When BAl$_{6}$Sb$_{6}$As (No. 160) is calculated with DFT (r2SCAN) (remark: without LO-TO splitting), the top zone-centre optical mode is 535 1/cm.

When Zr$_{2}$S$_{2}$SeTe (No. 156) is calculated with rev-vdW-DF2, the C$_{33}$ is 40.63 GPa, the C$_{44}$ is 11.33 GPa and the ν$_{H}$ is 0.239.